1. ZnTa2O6 (P42/mnm), C substituting for O (site 1 of 2), 8.33% C: HSE06 calculated width of the largest electronic gap close to EF 1.884 eV, calculated E_LUMO − E_HOMO 1.884 eV, net magnetic moment of the simulation cell (spin only) 2 Bohr magnetons [experiment: undoped ZnTa2O6 (Pbcn): band gap = 4.36 eV]
2. cubic CoIrHfSc (F-43m, no. 216): PET-OMat-S (machine-learned potential) polycrystalline longitudinal elastic wave velocity vl 4.573 km/s, isotropic aggregate VS 2.427 km/s, Debye temperature ΘD from the average sound velocity 316.6 K
3. tetragonal Al3Pt2Ru2Ti (P4mm, no. 99): PET-OMat-S (machine-learned potential) G_Hill 87.30 GPa, isotropic Young's modulus in the Voigt–Reuss–Hill (VRH) scheme 227.5 GPa, elastic modulus C11 286.1 GPa, elastic modulus C12 155.7 GPa, elastic modulus C13 130.0 GPa, elastic modulus C33 329.5 GPa
4. La4GaSn3 (Pmm2), Zn substituting for Sn (site 2 of 3), 1 in 12: WC (remark: doubtful: it includes the strain energy of another functional's geometry) substitution energy 1.7 eV
5. triclinic Sn4Cu5Au (P1, no. 1), neutral vacancy on the Sn sublattice (site 2 of 4), supercell size: 30 atoms: HSE06 mean density of states in a window of roughly ±0.4 eV centred on EF 0.286 states/eV per atom
6. HfPtAl (P-62c), Zr substituting for Hf, 1 in 12: PBEsol substitution energy -0.1 eV
7. monoclinic Rh8Y3Mg (Cm, no. 8), neutral vacancy on the Y sublattice (next to 3 Mg, 12 Rh and 1 Y), relative to the pure elements, supercell of 36 atoms: HSE06 (remark: doubtful: it includes the strain energy of another functional's geometry) E_f 3.8 eV
8. tetragonal InZnBa2 (I4/mmm, no. 139): r²SCAN elastic modulus C33 37.66 GPa, elastic modulus C44 19.30 GPa, Poisson's ratio (Hill) 0.241, polycrystalline longitudinal elastic wave velocity vl 2.911 km/s, isotropic aggregate VS 1.701 km/s, Debye temperature ΘD from the average sound velocity 169.0 K